Simulation summary

monoclinic Al₂Ga₃N₄Sb (Cm) by DFT-r2SCAN => density of electronic states g(E) within roughly 0.2 eV on either side of the Fermi level 0.131 states/eV per atom
orthorhombic WRu₃O₈ (Immm) by DFT-HSE06 (remark: doubtful: the cell and its end members may not have kept one structure) => ΔE_mix vs. P42/mnm RuO₂ and P42/mnm WO₂ -134.3 meV/atom
orthorhombic InAlN₂ (Pmc2₁) by DFT-PBEsol => Voigt–Reuss–Hill shear modulus 79.69 GPa, Young's modulus (Voigt–Reuss–Hill average) 206.1 GPa, ν (Hill average) 0.293, empirical Vickers hardness estimate 12.03 GPa, polycrystalline longitudinal sound velocity 7.017 km/s
2H-SnS₂ (P3̄m1), +4.5% shear strain between [11-20] and [1-100] by PBE0 => calculated band gap 2.7 eV [observed: unstrained SnS2 (CdI2 type, P-3m1): band gap 2.22 eV (single crystal, 300 K, indirect, allowed transitions, optical absorption)]
trigonal TiSiC₂ (P3m1), at 3 GPa by DFT-HSE06 => calculated min. direct gap 1.725 eV
tetragonal Zn₂InZr (P4/mmm) by r2SCAN-L => density of electronic states g(E) within roughly 0.2 eV on either side of the Fermi level 0.355 states/eV per atom
tetragonal W₃Ta₂Mo (P4/mmm) by r2SCAN+SOC => formation energy from the elements -0.1 eV/atom
cubic SnAu₄Ag (F4̄3m) by MACE-MPA-0 (machine-learned potential) => Voigt–Reuss–Hill shear modulus 15.13 GPa, Young's modulus (Voigt–Reuss–Hill average) 43.02 GPa, stiffness matrix element C11 101.5 GPa, stiffness matrix element C12 86.67 GPa, stiffness matrix element C44 24.25 GPa, ν (Hill average) 0.422